* SrTb₂Se₄ (Pnma): r²SCAN κph,a (300 K, r2SCAN BTE) 0.87 W m⁻¹ K⁻¹, b-axis lattice thermal conductivity at 300 K from the Boltzmann transport equation with r2SCAN 2.43 W m⁻¹ K⁻¹, lattice thermal conductivity along [001] at 300 K obtained by solving the BTE with r2SCAN force constants 1.21 W m⁻¹ K⁻¹, thermal-conductivity-weighted median phonon mean free path at 300 K from r2SCAN BTE calculations 17.3 nm, Tr(κL)/3 of the isotopically pure material at 300 K (BTE, r2SCAN functional) 1.52 W m⁻¹ K⁻¹, 4ph scattering rate Γ_4ph normalised by the total rate for heat-carrying modes at 300 K (BTE with r2SCAN force constants) 12.7 %
* Zr₂Se₃S₃ (Pm): r²SCAN+rVV10 (remark: without LO-TO splitting) top zone-centre optical mode 419 1/cm
* LaCoGe₂ (Cmcm): r²SCAN heat of formation -0.66 eV atom⁻¹
* Sc₇Pt₂Te₂ (Imm2): r²SCAN+rVV10 heat of formation -1.06 eV atom⁻¹
* CrPO4 (Cmcm), temperature: 600: Boltzmann equation in PET-OMat, on a structure that the potential relaxed and DFT didn't fractional contribution of the wave-like channel to κph at T = 600 K from the BTE using a machine-learning potential (MLP) 2.97 %, relative contribution of four-phonon processes to the scattering of heat-carrying modes at 600 K, from the Boltzmann transport equation with a machine-learned potential 6.3 %, κ-weighted median phonon MFP (MLIP, BTE, 600 K) 25.1 nm, phonon thermal conductivity along a at 600 K from the BTE with MLIP force constants 14.34 W m⁻¹ K⁻¹, κL along b at 600 K (BTE, MLIP) 10.95 W m⁻¹ K⁻¹, c-axis lattice thermal conductivity at 600 K from the Boltzmann transport equation with a machine-learned potential 10.81 W m⁻¹ K⁻¹
* NdTiTaO₆ (Pna2₁): r²SCANh high-frequency relative permittivity 4.87, wavenumber of the lowest optical phonon at the Γ point 56 1/cm, maximum zone-center phonon frequency with LO-TO splitting 871 1/cm
* CaCuAs₂ (Pnma): r²SCAN shear modulus μ 28 GPa, elastic modulus (E) 73 GPa
* Fe₅Co (Cmmm): r²SCAN largest local moment 2.89 μ_B, saturation magnetic polarisation Js 2.53 T, magnitude of the spin polarisation P at the Fermi energy 53 %, energy of the lowest non-ferromagnetic order relative to the ferromagnetic state 123 meV per magnetic atom